First-principles data

CH3C(C)(CH3)NH2 adsorbed on the Ni(111) surface by rev-vdW-DF2 → minimum bond length from adsorbed-species carbon to surface nickel 1.83 Å, minimum bond length from adsorbed-species nitrogen to surface nickel 2.05 Å, r_max(C–C), adsorbate-internal bonds 1.53 Å, adsorbate C–N bond length 1.53 Å